Simulation summary

Task: estimate the harmonic transition-state theory on RPBE//rev-vdW-DF2 result for the reaction CoH(PF$_{3}$)$_{4}$* → CoH(PF$_{3}$)$_{3}$* + PF$_{3}$* on the Co/Si termination of CoSi(100) precovered by H at 10.2 per nm² (supercell area of 1.56 nm²) (remark: only an estimate, as no saddle converged; may be too fast, as any rise to the separated fragments isn't counted).
Answer: log10(s$_{r}$) at 300 °C, with s$_{r}$ the reactive sticking coefficient without blocking by the layer -39.2

Task: estimate the rev-vdW-DF2 result for diffusion of hydrogen in bulk iridium (remark: the same calculation in r2SCAN missed its lab check).
Answer: substitutional hydrogen energy relative to the most stable hydrogen state there 0.84 eV and relative energy of interstitial H, referenced to the most stable H state there 0.00 eV

Task: estimate the r²SCAN ΔSCF on r²SCAN+rVV10 geometries result for a Cl atom (in Cl3Ti; bonded to Ti, and to 2 W of the surface) of the adsorbed product of the step TiCl4 → TiCl3* + Cl* on W(110)-(2×1)-O (θ = 1/2, 3-fold hollow sites) (adsorption density 0.88 nm⁻²) (remark: its lab check passed, but had no case like this; the product may have lower forms).
Answer: E$_{B}$(Cl 2p3/2) (E$_{F}$ = 0, calibrated to one experimental line) 198.85 eV

Task: estimate the rev-vdW-DF2 result for the reaction TiI4(g) + 5 SiH4(g) → TiSi2(s) + 3 SiH3I(g) + 11/2 H2(g) + 1/2 I2(g) (remark: this method missed its lab check, putting depositions too far uphill).
Answer: electronic reaction energy ΔE$_{r}$ 0.46 eV, reaction free energy ΔG(T = 200 °C, p$_{i}$ = 1 bar for each gas) -1.24 eV, reaction free energy ΔG(T = 300 °C, p$_{i}$ = 1 bar for each gas) -1.56 eV and reaction free energy ΔG(T = 400 °C, p$_{i}$ = 1 bar for each gas) -1.90 eV

Q: What does RPBE//r²SCAN+rVV10 give for the reaction Mg-O-H* + Sn(NMe2)4 → Mg-O-Sn(NMe2)3* + HNMe2 (next cycle's ligand exchange; following O-H* + MgCp2 → O-Mg(C5H5)* + CpH and then O-Mg(C5H5)* + H2O → O-Mg(OH)* + CpH; the grafted Mg is bonded to two O and one OH of the surface) on low-cristobalite SiO$_{2}$(101) carrying 4.9 single (Q³) SiOH groups per 100 Å² (cell area 1.63 nm²) (remark: not checked against measurements; the reference surface relaxed to a lower form; the starting fragment isn't quite the equation's)?
A: The ΔE from infinitely separated reactants to infinitely separated products is -0.38 eV, the reaction energy from isolated reactants to adsorbed products (before desorption) is -0.39 eV and the volatile by-product desorption energy is 0.01 eV.

Task: estimate the HISS result for oxygen-site carbon (CO) in hexagonal La$_{2}$O$_{3}$ (total magnetic moment 1 μB for q = +3 and 2 μB for q = +2, metastable configuration at q = +3) (remark: one charge is never the lowest (negative U); the host also self-traps holes; such barriers missed their lab check, and real ones can be far lower).
Answer: hole capture barrier E$_{b}$ (classical, CCD, initial charge state q = +2) 0.25 eV and Marcus barrier for hole capture in charge state +2 0.25 eV

Q: What does LAK on r²SCAN geometries give for arsenic-doped Si$_{3}$Ge (P-4m2) containing 1.9×10²⁰ cm⁻³ of substitutional As_Si (0.521% of that sublattice) (chemically ordered alloy, neutral supercell dopants, site coordinated by 2 Si + 2 Ge, host r2SCAN lattice constants, mm2 site symmetry, SOC neglected) (remark: not checked against measurements; another form is close in energy, and other methods may prefer it)?
A: The doping-induced valence band edge shift (aligned at the host cores) is -0.010 eV, the Bloch spectral weight of the VB edge is 99 %, the As character at the top of the valence band is 0.2 %, the doping-induced conduction band edge shift (aligned at the host cores) is -0.020 eV, the retained spectral weight at the conduction band minimum (CBM) is 100 % and the As character of the CBM is 0.7 %.

Q: What does r²SCAN + harmonic transition-state theory give for an unsaturated bond on a Ge atom bonded to three other Ge atoms, close to the interface of SiO$_{2}$ on Ge(001) (0.7 Å into the Ge from interface 1, total charge 0, reaction: Ge• + NH3 → Ge-NH2 + H) (remark: one path at one site in one model; the released atom ends up bonded, not free; the bonds that change differ from those named; the end differs between HSE06 and r2SCAN; only H's modes are counted, with one too many at the saddle; no tunnelling; not checked against measurements)?
A: The kinetic isotope effect on the reverse rate constant, k$_{H}$/k$_{D}$, at 125 °C is 2.0 and the kinetic isotope effect on the reverse rate constant, k$_{H}$/k$_{D}$, at 400 °C is 1.4.

Q: What does HSE06 on r²SCAN geometries give for an O atom (bonded to 2 In and 2 Ga at 1.89 to 2.42 Å) in amorphous In-Ga-Zn oxide (In:Ga:Zn = 2:3:1) (defect-free, quenched sample 3) (remark: such values missed their lab check; a learned potential made the glass)?
A: The ¹⁷O quadrupolar coupling constant C_Q is 2.13 MHz.

Q: What does LC-ωPBE-D3(BJ)/SMD//B3LYP-D4 give for HF$_{2}$⁻-mediated Ga–N bond scission in the GaN model cluster Ga(OH)$_{2}$(H$_{2}$O)-NHGa(OH)$_{2}$(H$_{2}$O) in water (3 additional explicit water molecules, 1 M etchant, pathway in which the metal first binds the incoming group) (remark: this method missed its lab check; the metal has fewer neighbors than in many solids, so may react far more easily than its film; the metal may hold too few waters; ωB97M-V's barriers on metals are below measured ones; forms with a further bridge, which can be much lower, were left out)?
A: The largest free energy barrier at 25 °C measured from the reactants or any preceding minimum is 57.1 kJ/mol and the common logarithm of the transition-state theory (TST) rate per bond per second in 1 molar etchant at 25 °C is 2.8.

Q: What does DD-r²SCAN give for the complex formed by a nitrogen interstitial defect and silicon-site phosphorus (N$_\text{i}$–P$_\text{Si}$) in 4H-SiC (space group P6$_{3}$mc) (ground-state configuration in each charge state) (remark: not checked against measurements)?
A: The lowest principal elastic dipole moment at charge 0 (positive sign: defect expands the lattice) is -1.8 eV, the intermediate eigenvalue of the elastic dipole tensor in charge state 0 (positive for lattice expansion) is 3.0 eV and the highest principal component of the elastic dipole tensor, P$_{max}$ (charge state 0, positive for expansion of the host) is 34.6 eV.

Task: estimate the RPBE//r²SCAN+rVV10 result for the reaction C2H4(g) → C2H4* (addition to dangling bonds; one C atom bonds to each site) at two top atoms that face each other across a trough (bare Ge and bare Ge) on otherwise hydrogen-terminated Si(110) surface (1.25 nm² supercell) (remark: r2SCAN+rVV10 missed its lab check on barriers).
Answer: activation energy from the adsorbed state 0.06 eV, ΔE‡ measured from the infinitely separated reactants 0.22 eV, reverse barrier 1.72 eV and overall barrier height, largest energy difference between any state and a later, higher one 0.22 eV

Task: estimate the rev-vdW-DF2 result for the reaction AlH(acac)* → Al(acac)* + H* on Al-terminated NiAl(100) (acac: acetylacetonate) (remark: this method missed its lab check).
Answer: intrinsic activation energy of the surface step, from the adsorbed reactant 0.58 eV

Task: estimate the r²SCAN + T-matrix and Boltzmann transport result for Br on O's site in β-Ga2O3 (space group C2/m) (threefold (two octahedral Ga neighbors) O site, charge +1, no free-carrier scattering, averaged over directions) (remark: this method missed its lab check on dopants that give free carriers; the defect's scattering is probably a little low).
Answer: phonon thermal conductivity at 300 K and a defect density of 1 × 10¹⁷ cm⁻³ 18.7 W/m-K, lattice thermal conductivity at 300 K for a defect concentration of 1 × 10¹⁸ cm⁻³ 18.7 W/m-K, κ$_{L}$ at 300 K with 1 × 10¹⁹ defects/cm³ 18.2 W/m-K, phonon thermal conductivity at 300 K and a defect density of 1 × 10²⁰ cm⁻³ 15.2 W/m-K and phonon heat conductivity for 1 × 10²¹ defects per cubic centimeter at 300 K 8.64 W/m-K

Q: What does HSE06 hybrid DFT give for the complex formed by a vacant oxygen site and hafnium-site strontium (VO–SrHf) in monoclinic HfO$_{2}$ (space group P2$_{1}$/c) (at the O site with 3 Hf neighbors (average distance 2.08 Å), spin moment 1 μB in the -1 charge state and 0 μB in the -2 charge state) (remark: the host also self-traps holes; such energies were too low in their lab check)?
A: The vertical emission energy for radiative capture of a hole by the defect in charge state -2 is 3.94 eV.

Task: estimate the harmonic transition-state theory on RPBE//rev-vdW-DF2 result for the reaction Ti(N(CH3)2)3(Cp)* → Ti(CH3NCH2)(N(CH3)2)2(Cp)* + H* on Si-terminated TiSi(210) (axes b < c < a) (remark: the barrier may be too low, as DFT didn't follow the whole path; the reactant is unbound in this method, so this means little).
Answer: base-10 logarithm of the forward reaction rate constant in s⁻¹ at 200 °C -0.4, base-10 logarithm of the forward reaction rate constant in s⁻¹ at 300 °C 1.6 and base-10 logarithm of the forward reaction rate constant in s⁻¹ at 400 °C 3.0

Task: estimate the G0W0@ωB97X-D3(BJ)//ωB97X-D3(BJ) result for gaseous NbCl3 (name: niobium trichloride) (remark: not checked against measurements).
Answer: ionisation energy of occupied level 1, counted from the highest, degenerate levels grouped 8.3 eV, ionisation energy of occupied level 2, counted from the highest, degenerate levels grouped 9.0 eV, ionisation energy of occupied level 3, counted from the highest, degenerate levels grouped 11.9 eV, ionisation energy of occupied level 4, counted from the highest, degenerate levels grouped 12.3 eV, ionisation energy of occupied level 5, counted from the highest, degenerate levels grouped 12.6 eV and ionisation energy of occupied level 6, counted from the highest, degenerate levels grouped 12.7 eV

Task: estimate the LAK on r²SCAN geometries result for a Zn atom (neighbours O at 1.88, 1.88 and 1.91 Å; nearest metal Ga at 2.75 Å; 1.91 Å from the defect) at an O vacancy (charge +1; the missing O was bonded to 2 Ga and 1 Zn; nearest metals Ga at 1.8 Å, Zn at 1.9 Å, Ga at 2.2 Å, Ga at 2.7 Å and Zn at 3.3 Å) in amorphous gallium-zinc oxide (2:1 Ga:Zn) (remark: not checked against measurements; a learned potential made the glass; the isotropic part lacks core polarization; this form is never the stable one in HSE06).
Answer: ⁶⁷Zn isotropic hyperfine parameter A$_{iso}$ 34.9 MHz, principal ⁶⁷Zn HFCC (smallest in magnitude) 24.9 MHz, intermediate-magnitude principal value of the ⁶⁷Zn hyperfine tensor 27.0 MHz and principal ⁶⁷Zn hyperfine coupling constant of largest magnitude 52.8 MHz

Task: estimate the B3LYP-D4/C-PCM with 12 explicit outer waters result for aqueous [Ge(C2O4)(H2O)] (trigonal pyramidal, singlet, ligand bound by 2 carboxyl O; ligand, in any protonation state: oxalate).
Answer: avg. d(Ge–O_carboxyl) 2.000 Å, Ge–water bond distance (avg.) 1.952 Å, total number of HBs donated to the outer solvating waters 2 and total number of HBs accepted from the outer solvating waters 3

Task: estimate the DD-r²SCAN result for the complex formed by a vacant oxygen site and hafnium-site yttrium (VO–YHf) in zircon-type HfSiO$_{4}$ (ground-state configuration in each charge state) (remark: not checked against measurements).
Answer: relaxation volume in charge state -1 with the Fermi level at the valence band maximum 4.7 Å3, ΔV$_{rel}$ (q = -1, E$_{F}$ = E$_{C}$) 0.8 Å3, formation energy shift per percent of tensile biaxial (001) strain, q = -1, at E$_{F}$ = E$_{V}$ -102 meV/%, lowest slope of formation energy vs. tensile strain among defect orientations, uniaxial stress along [100], charge -1, Fermi level at the valence band maximum -67 meV/% and maximum strain derivative of the defect formation energy over orientations, uniaxial tension along [100], charge state -1, Fermi level at the VBM -30 meV/%

Q: What does r²SCAN+rVV10 give for a shorted capacitor of monoclinic (P21/c) HfO2 (001) between O-ended IrO2(100) electrodes (8 cation planes thick, clamped to the polar phase's lattice, twofold axis a along the polar phase's long axis, rutile IrO2 strained to fit the film, abrupt single-domain model) (remark: not checked against measurements; the electrode is strained by up to 5.1%; an electrode reconstructed)?
A: The strength of the electric field in the film perpendicular to its plane is 1.6 MV/cm.

Task: estimate the r2SCAN meta-GGA result for Bi on Si's site in β-Si3N4 (space group P63/m) (charge -1, Bi relaxed off the site, like an interstitial beside a vacancy).
Answer: off-centre shift of bismuth relative to the lattice site 1.85 Å

Task: estimate the r2SCAN meta-GGA result for a Zn atom (bonded to 4 O; to 5 O without the defect; 2.60 Å from the defect) at interstitial H (charge +1; as a hydroxyl; nearest metals In at 2.5 Å, In at 2.6 Å, Zn at 2.6 Å, In at 2.7 Å and Zn at 2.7 Å) in amorphous 5:1:3 indium-gallium-zinc oxide (remark: not checked against measurements; a learned potential made the glass; without the cell's charged background, about 0.2 eV higher per unit of positive charge; with the core hole its sign may differ).
Answer: initial-state ΔBE(Zn 1s) vs. the Zn mean in the defect-free film 0.07 eV and initial-state zinc 1s core-electron binding energy minus that of the same atom without the defect 0.06 eV

Task: estimate the PBE0-D3(BJ)/SMD//B3LYP-D4 result for NH$_{3}$-facilitated water attack on cluster-modeled AlN (Al(OH)$_{2}$(H$_{2}$O)-NHAl(OH)$_{2}$(H$_{2}$O)) with Al-N bond rupture in an aqueous medium (3 extra explicit H2O, [etchant] = 1 M, hydrolysis pathway) (remark: this method missed its lab check; includes the metal's uptake of water; the metal may hold too few waters; forms with a further bridge, which can be much lower, were left out).
Answer: G(TS) − ΣG(isolated reactants) for Al–N bond cleavage at 25 °C 19.8 kJ/mol

Task: estimate the LAK ΔSCF on r²SCAN geometries result for a W atom (bonded to 1 N at 1.90 Å and 9 W at 2.66 to 3.40 Å; bonded to the added N; in the electrode's outer plane that the polarization points away from) at N on O's site (1.8 Å into the orthorhombic Hf0.5Zr0.5O2 from the electrode's outer plane that the polarization points away from) in a stack of orthorhombic Hf$_{0.5}$Zr$_{0.5}$O$_{2}$ MIM structure with W(001) electrodes (remark: atoms' shifts narrowly missed their lab check; one small model of the interface).
Answer: W 4f7/2 core-electron binding energy (CEBE) from the Fermi level, with one-line calibration to experiment 31.03 eV and E$_{B}$(W 4f) − mean E$_{B}$(W 4f, defect-free electrode interior) 0.02 eV

Task: estimate the r²SCAN ΔSCF result for a Zn atom (neighbours O at 2.00, 2.02, 2.04 and 2.08 Å; nearest metal Zn at 2.76 Å) in amorphous indium-zinc oxide (1:1 In:Zn) (defect-free quenched configuration #6) (remark: not checked against measurements; a learned potential made the glass).
Answer: Zn 2p core-level binding energy shift relative to the Zn average in the defect-free film 0.42 eV

Q: What does PBE0-D3(BJ)//ωB97X-D3(BJ) give for gaseous Mo(HCOO)Br3 (remark: the singlet is spin-contaminated, so the true gap may be twice this)?
A: The spin-state splitting (singlet minus triplet) is 36.4 kJ/mol.

Task: estimate the PBEsol on r²SCAN geometries result for Pd on W's site in amorphous Ta40W35Si25 (mean over sites) (remark: not checked against measurements; a learned potential made the glass; only 1 site gave a value; sites were chosen for an easy hop of the host's atom).
Answer: solute–vacancy binding energy for an adjacent W vacancy (positive = attraction) 0.27 eV, energy barrier for hopping into an adjacent W vacancy 2.23 eV and ΔQ relative to W self-diffusion (ΔE$_{m}$ − E$_{b}$, vacancy mechanism, E$_{b}$ > 0 for attraction) -0.78 eV

Q: What does HSE06-D3(BJ)//r²SCAN+rVV10 give for the reaction GaCl3(g) + H* → GaCl2* + HCl(g) (exchange with a surface group; the molecule's Cl atom bonds to the surface group's H atom, and the rest of the molecule stays on the surface) at a surface P atom on H-covered InP(001), 2×2 reconstructed (one hydrogen atom per dimer, 1.39 nm² surface cell) (remark: not checked against measurements)?
A: The adsorption energy before reaction (negative if bound) is -2.09 eV, the reaction energy after desorption of the gaseous product, relative to the separated reactants is 0.12 eV, the reaction energy from separated reactants to adsorbed products, before desorption is -0.30 eV and the energy of desorption of the gaseous product is 0.42 eV.

Q: What does r2SCAN meta-GGA give for a freestanding NW (wire axis ∥ [001], D = 0.63 nm) of Pt$_{2}$Si (platinum silicide) (space group I4/mmm) (12-atom Pt$_{8}$Si$_{4}$ repeat unit) (remark: not checked against measurements)?
A: The energy ΔE above the bulk crystalline phase (T = 0 K) is 1.176 eV/atom and the surface excess energy based on nominal area at 0 K is 1.92 J m⁻².

Task: estimate the r2SCAN meta-GGA result for Mg segregated at the Σ3 (111)[1$\bar{1}$0] symmetric tilt grain boundary in fcc Rh (solute swapped for a Rh atom 2.2 Å from the plane of the boundary, one per 0.75 nm² of boundary area) (remark: this method missed its lab check).
Answer: impurity segregation energy with respect to the substitutional position in bulk Rh (negative = attractive) -0.10 eV

Q: What does HISS give for Ge on Si's site next to Zn on Si's site in diamond cubic Si (space group Fd-3m) (net spin 1 μB at charge -1 and 0 μB at charge -2)?
A: The mass-weighted displacement ΔQ between charge states -1 and -2 is 1.66 amu^½ Å and the largest shift in atomic position between the relaxed -1 and -2 charge states is 0.12 Å.